DFT results

formula & symmetry & method & result \\
\hline
β-zirconium monosilicide & - & PBEsol & smallest principal value of the phonon-limited resistivity tensor at room temperature 10.86 uOhm cm; resistivity anisotropy ρ$_{max}$/ρ$_{min}$ 1.24; phonon-limited electrical resistivity at 77 K from the Ziman formula 1.19 uOhm cm; relative temperature coefficient of the electron-phonon resistivity, d(ln ρ)/dT, at room temperature 0.40 % per K; τ$_{Drude}$(300 K) 29.7 fs; PBEsol plasma energy 3.65 eV \\
YZn$_{2}$ & Imma & PBEsol & smallest principal value of the phonon-limited resistivity tensor at room temperature 26.30 uOhm cm; resistivity anisotropy ρ$_{max}$/ρ$_{min}$ 1.49; phonon-limited electrical resistivity at 77 K from the Ziman formula 6.18 uOhm cm; relative temperature coefficient of the electron-phonon resistivity, d(ln ρ)/dT, at room temperature 0.35 % per K; τ$_{Drude}$(300 K) 8.7 fs; PBEsol plasma energy 4.10 eV \\
Ca$_{2}$YPbH$_{4}$ & P4/mmm & PBEsol & smallest principal value of the phonon-limited resistivity tensor at room temperature 17.08 uOhm cm; resistivity anisotropy ρ$_{max}$/ρ$_{min}$ 1.84; electrical resistivity of a square nanowire 8 nm wide at room temperature 22.9 uOhm cm \\
ZrCuSi & P4/nmm & PBEsol & smallest principal value of the phonon-limited resistivity tensor at room temperature 11.32 uOhm cm; resistivity anisotropy ρ$_{max}$/ρ$_{min}$ 1.22; phonon-limited electrical resistivity at 77 K from the Ziman formula 1.38 uOhm cm; relative temperature coefficient of the electron-phonon resistivity, d(ln ρ)/dT, at room temperature 0.39 % per K; τ$_{Drude}$(300 K) 19.2 fs; PBEsol plasma energy 4.60 eV \\
SrOs$_{2}$Si$_{2}$ & I4/mmm & PBEsol & smallest principal value of the phonon-limited resistivity tensor at room temperature 16.58 uOhm cm; resistivity anisotropy ρ$_{max}$/ρ$_{min}$ 3.03; phonon-limited electrical resistivity at 77 K from the Ziman formula 3.39 uOhm cm; relative temperature coefficient of the electron-phonon resistivity, d(ln ρ)/dT, at room temperature 0.37 % per K; τ$_{Drude}$(300 K) 16.0 fs; PBEsol plasma energy 3.79 eV \\
Li3Ir2 & R-3m & r²SCAN & smallest principal value of the phonon-limited resistivity tensor at room temperature 6.49 uOhm cm; resistivity anisotropy ρ$_{max}$/ρ$_{min}$ 33.26; electrical resistivity due to phonon scattering at 77 K, calculated with Ziman's formula and the r2SCAN functional 1.55 uOhm cm; phonon-limited temperature coefficient of resistivity α (r2SCAN, 300 K) 0.366 % per K; r2SCAN Drude scattering time τ at room temperature 11.6 fs; intraband plasma energy at the r2SCAN level 6.64 eV \\
WMo$_{3}$C$_{4}$ & P$\bar{6}$m2 & PBEsol & smallest principal value of the phonon-limited resistivity tensor at room temperature 8.10 uOhm cm; resistivity anisotropy ρ$_{max}$/ρ$_{min}$ 1.16 \\
HfTi2InB2 & R3m & PBEsol & smallest principal value of the phonon-limited resistivity tensor at room temperature 32.19 uOhm cm; resistivity anisotropy ρ$_{max}$/ρ$_{min}$ 7.13; phonon-limited electrical resistivity at 77 K from the Ziman formula 7.04 uOhm cm; relative temperature coefficient of the electron-phonon resistivity, d(ln ρ)/dT, at room temperature 0.38 % per K; τ$_{Drude}$(300 K) 10.8 fs; PBEsol plasma energy 3.17 eV \\
PdAu$_{2}$Hg & P4/mmm & r²SCAN & smallest principal value of the phonon-limited resistivity tensor at room temperature 4.78 uOhm cm; resistivity anisotropy ρ$_{max}$/ρ$_{min}$ 2.59; electrical resistivity due to phonon scattering at 77 K, calculated with Ziman's formula and the r2SCAN functional 1.29 uOhm cm; phonon-limited temperature coefficient of resistivity α (r2SCAN, 300 K) 0.342 % per K; r2SCAN Drude scattering time τ at room temperature 24.4 fs; intraband plasma energy at the r2SCAN level 5.77 eV \\
LiMgPd$_{2}$ & P4/mmm & PBEsol & smallest principal value of the phonon-limited resistivity tensor at room temperature 2.86 uOhm cm; resistivity anisotropy ρ$_{max}$/ρ$_{min}$ 1.02; phonon-limited electrical resistivity at 77 K from the Ziman formula 0.48 uOhm cm; relative temperature coefficient of the electron-phonon resistivity, d(ln ρ)/dT, at room temperature 0.37 % per K; τ$_{Drude}$(300 K) 40.5 fs; PBEsol plasma energy 6.45 eV \\
SrPd$_{3}$Be$_{2}$ & P6/mmm & r²SCAN & smallest principal value of the phonon-limited resistivity tensor at room temperature 5.09 uOhm cm; resistivity anisotropy ρ$_{max}$/ρ$_{min}$ 3.52; electrical resistivity due to phonon scattering at 77 K, calculated with Ziman's formula and the r2SCAN functional 1.47 uOhm cm; phonon-limited temperature coefficient of resistivity α (r2SCAN, 300 K) 0.388 % per K; r2SCAN Drude scattering time τ at room temperature 17.4 fs; intraband plasma energy at the r2SCAN level 5.37 eV \\
RhIrAl2 & Fm-3m & PBEsol & smallest principal value of the phonon-limited resistivity tensor at room temperature 5.28 uOhm cm; resistivity anisotropy ρ$_{max}$/ρ$_{min}$ 1.00; phonon-limited electrical resistivity at 77 K from the Ziman formula 0.68 uOhm cm; relative temperature coefficient of the electron-phonon resistivity, d(ln ρ)/dT, at room temperature 0.39 % per K; τ$_{Drude}$(300 K) 42.0 fs; PBEsol plasma energy 4.70 eV \\